Calculated properties

low-density non-crystalline InGaZnO4 (mass density 4.75 g/cm³), O atom (of those within 4 Å) whose 1s level changes most at an O vacancy holding one H (charge +1); r2SCAN ΔSCF (remark: not checked against measurements; a learned potential made the glass; without the cell's charged background, about 0.2 eV higher per unit of positive charge; some sites include a lasting rearrangement of the glass); O 1s BE shift vs. the defect-free film's O mean (average of the 4 sites with 1 In, 1 Ga, and 1 Zn nearest neighbors): 0.04 eV; average O 1s BE shift for the 3 sites with 1 In and 3 Zn nearest neighbors (vs. the O mean in the defect-free film): 0.12 eV
amorphous In-Ga oxide (In:Ga = 1:1), O atom (neighbours Ga at 1.86 Å (which has 3 O), Ga at 1.94 Å (5 O), In at 2.07 Å (7 O); 3.32 Å from the defect) at an O vacancy (charge 0; the missing O was bonded to 1 In and 2 Ga; nearest metals Ga at 1.6 Å, In at 1.6 Å, Ga at 2.7 Å, Ga at 3.0 Å and In at 3.2 Å); r2SCAN ΔSCF (remark: not checked against measurements; a learned potential made the glass); oxygen 1s core-level binding energy minus its mean value in the film without defects: -0.88 eV
Si(100)-(2×1) with two H atoms per dimer, one at each end, O atom (in C5H3F6O2; bonded to C, and to Si of the surface; accepting an H bond from O) of reacted hexafluoroacetylacetone (enol) (turned into C5H3F6O2 (with H from the slab, on Si)), 0.85 nm⁻² coverage; PBEsol ΔSCF on r2SCAN+rVV10 geometries (remark: not checked against measurements; other products may be lower); core-level O 1s binding-energy shift (relative to O bonded to C in gaseous Hhfac): -1.87 eV
bixbyite yttria, F dopant on an O site (FO), charge +1, atom: O with 4 Y at 2.18 to 2.35 Å, 4.6 Å from the defect; r2SCAN ΔSCF (remark: such values missed their lab check); ΔBE(O 1s) vs. defect-free bulk: 0.45 eV; initial-state contribution to the O 1s core-level shift relative to the perfect crystal: 0.41 eV; screening contribution to the O 1s binding-energy shift with respect to the pristine crystal: 0.04 eV
amorphous In-Ga-Zn oxide (In:Ga:Zn = 3:1:2), O atom (neighbours In at 2.09 Å (which has 6 O), Zn at 2.15 Å (5 O), In at 2.21 Å (6 O), In at 2.29 Å (6 O)), defect-free, quenched sample 7; LAK ΔSCF on r2SCAN geometries (remark: not checked against measurements; a learned potential made the glass); oxygen 1s core-level binding energy minus its mean value in the film without defects: -0.47 eV
a-InGaZnO (In:Ga:Zn = 4:2:3), O atom (neighbours Ga at 1.87 Å (which has 4 O), Zn at 2.04 Å (4 O), In at 2.19 Å (6 O), In at 2.23 Å (6 O); 2.38 Å from the defect) at interstitial H (charge -1; as H on metal; nearest metals In at 1.8 Å, Zn at 1.8 Å, Ga at 2.8 Å, In at 2.9 Å and Zn at 3.0 Å); HSE06 ΔSCF on r2SCAN geometries (remark: not checked against measurements; a learned potential made the glass; usually not the lowest form at this charge; without the cell's charged background, about 0.2 eV higher per unit of positive charge); oxygen 1s core-level binding energy minus its mean value in the film without defects: 0.18 eV
amorphous In-Zn mixed oxide with a molar In-to-Zn ratio of 1:5, O atom (of those within 4 Å) whose 1s level changes most at an O vacancy holding one H (charge -1; with two electrons trapped on metals); HSE06 ΔSCF on r2SCAN geometries (remark: not checked against measurements; a learned potential made the glass; without the cell's charged background, about 0.2 eV higher per unit of positive charge; most sites may ionize in a larger cell; most sites are probably less stable than at charge +1); average O 1s binding energy shift of 5 sites with respect to the O average in the defect-free film: -0.44 eV; O 1s chemical shift with respect to the average O 1s binding energy in the defect-free film, lowest of 5 sites: -0.82 eV; O 1s core-level binding energy shift relative to the O average in the defect-free film (maximum over 5 sites): -0.13 eV
ordered Hf0.5Zr0.5O2 (space group Pc), complex of a H interstitial and a Hf vacancy (H_i–V_Hf), polar orthorhombic phase, Hf and Zr in alternate (001) planes, charge -1, atom: O with 1 O at 1.48 Å, 1 Hf at 2.13 Å and 2 Zr at 2.26 to 2.76 Å, 2.1 Å from the defect; PBEsol ΔSCF on r2SCAN geometries (remark: such values missed their lab check); ΔEB(O 1s) relative to the same site in the perfect lattice: 1.95 eV; O 1s core-level shift with respect to the site-averaged pristine bulk value: 1.72 eV
hydroxylated m-HfO2(-111) with terminal and bridging OH coverages of 2.3 and 2.3 nm⁻², O atom (bonded to H and C; accepting an H bond from O) of intact adsorbed hexafluoroacetylacetone (enol), 0.76 nm⁻² coverage; r2SCAN ΔSCF on r2SCAN+rVV10 geometries (remark: not checked against measurements; at best metastable, as a reacted form is lower; a bond of the surface opens); core-level O 1s binding-energy shift (relative to O bonded to H and C in gaseous Hhfac): -1.68 eV; initial-state part of the O 1s shift (relative to O bonded to H and C in gaseous Hhfac): -0.70 eV; final-state (screening) part of the O 1s shift (relative to O bonded to H and C in gaseous Hhfac): -0.98 eV
(101)-oriented α-cristobalite SiO2 with a single-silanol surface concentration of 4.9 × 10¹⁴ cm⁻², O atom (in C7H12HfNO2; bonded to O and Hf) of the adsorbed product of the step O-Hf(C5H5)(NMe2)2* + H2O2 → O-Hf(C5H5)(NMe2)(OOH)* + HNMe2 (earlier: HfCp(NMe2)3 binds at O-H and loses NMe2 as HNMe2), 0.61 nm⁻² coverage; PBEsol ΔSCF on r2SCAN+rVV10 geometries (remark: not checked against measurements; the product may have lower forms; less sure, as electrons probably drifted into a level that the hole pulls down); O 1s core-level shift (CLS) referenced to the O with H and O as bonded neighbors in isolated gas-phase H2O2: -3.11 eV
a-HfO2/a-SiO2 MIM structure (TiN(001) electrodes, added O dose of 1.7 × 10¹⁴ atoms/cm²), O atom (bonded to 2 Si at 1.66 to 1.68 Å and 1 Ti at 2.41 Å; 2.3 Å into the amorphous SiO2 from the electrode's outer plane) in a stack; r2SCAN ΔSCF (remark: atoms' shifts narrowly missed their lab check; one small model of the interface; the shift's zero is unsure by a few tenths of an eV; includes this model's interface dipole); O 1s XPS chemical shift referenced to the average binding energy of amorphous HfO2 sites 3 to 5.5 Å from the metal: 1.71 eV
amorphous In-Ga-Zn oxide (In:Ga:Zn = 1:1:2), O atom (of a hydroxyl; neighbours Zn at 1.95 Å (which has 4 O), Zn at 2.13 Å (4 O), In at 2.22 Å (6 O); H at 0.996 Å; 1.0 Å from the defect) at interstitial H (charge -1; as a hydroxyl; nearest metals Zn at 2.3 Å, Zn at 2.4 Å, In at 2.5 Å, Ga at 2.6 Å and Ga at 2.8 Å); LAK ΔSCF on r2SCAN geometries (remark: a learned potential made the glass; it may ionize in a larger cell; metals trap two of the electrons, and in HSE06 such forms are almost never as stable as charge +1; without the cell's charged background, about 0.2 eV higher per unit of positive charge); oxygen 1s core-level binding energy minus its mean value in the film without defects: 0.79 eV
nitrided Si(001)/SiO2 stack, O atom (bonded to 2 Si at 1.63 Å with an angle of 162°; 0.9 Å into the Si from the interface) in a stack; r2SCAN ΔSCF on HSE06 geometries (remark: atoms' shifts narrowly missed their lab check; one small model of the interface; includes this model's interface dipole); O 1s core-level shift with respect to the mean binding energy in the a-SiO2 interior: -1.20 eV
clean cubic TaN(100) in a distorted geometry, O atom (bonded to H and C, and to Ta of the surface) of intact adsorbed acetic acid, 0.65 nm⁻² coverage; RPBE ΔSCF on r2SCAN+rVV10 geometries (remark: not checked against measurements; the thin slab distorts; the surface is metastable, as it has a lower form; the slab is probably too thin, so it may be 0.4 eV off; at best metastable, as a reacted form is lower); XPS chemical shift of O 1s vs. O bonded to H and C in the free AcOH molecule, corrected by adding the adsorbate-free surface's work function: -3.28 eV
a-InGaZnO (In:Ga:Zn = 1:3:6), O atom (neighbours Ga at 1.82 Å (which has 4 O), Ga at 1.88 Å (3 O), Zn at 1.94 Å (4 O); 2.79 Å from the defect) at an O vacancy holding one H (charge +1; as H on metal; the missing O was bonded to 2 Ga and 2 Zn; nearest metals Ga at 1.8 Å, Ga at 2.3 Å, Zn at 2.3 Å, Zn at 2.5 Å and Zn at 3.2 Å); HSE06 ΔSCF on r2SCAN geometries (remark: not checked against measurements; a learned potential made the glass; without the cell's charged background, about 0.2 eV higher per unit of positive charge); oxygen 1s core-level binding energy minus its mean value in the film without defects: 0.48 eV
a-ZrO2/a-Al2O3 stack, O atom (bonded to 3 Al at 1.77 to 1.85 Å; 2.4 Å from the defect's centre; 3.7 Å into the amorphous Al2O3 from the interface) at an O vacancy (charge 0; 3.1 Å into the amorphous Al2O3 from the interface) in a stack; HSE06 ΔSCF (remark: atoms' shifts narrowly missed their lab check; one small model of the interface; includes a wider rearrangement of the stack; includes this model's interface dipole); O 1s core-level shift with respect to the mean binding energy in the interior of a-ZrO2 without the defect: 1.03 eV